1. In on Si's site near the interface of amorphous SiO2 on amorphous InGaZnO4, 2.1 Å into the amorphous SiO2 from interface 2, at a site bonded to 4 O: HSE (remark: one site in one model; a metastable level; includes a wider rearrangement of the stack; involves a charge at which the stack's own anions bond to each other; not converged with the cell's size; this method missed its lab check) defect level (+1/0) above E_V of a-InGaZnO4 1.48 eV, separation between the amorphous InGaZnO4 conduction-band edge and the +1/0 trap level, E_C − E_t 1.14 eV, defect level (+1/0) above E_V of a-SiO2 2.50 eV, separation between the amorphous SiO2 conduction-band edge and the +1/0 trap level, E_C − E_t 4.97 eV
2. O vacancy with added SH near the interface of amorphous Al2O3 on amorphous InGaZnO4, 0.6 Å from interface 1 on the amorphous Al2O3 side: r²SCAN (remark: one site in one model; a metastable level in HSE06; the glass itself may hold the carrier; the passivant doesn't stay bonded at the defect; the defect moves or rebonds away from this site; includes a wider rearrangement of the stack; an unsure charge correction; its depth differs with its charge; the same calculation in HSE06 missed its lab check) defect level (+5/+4) above E_V of a-InGaZnO4 0.68 eV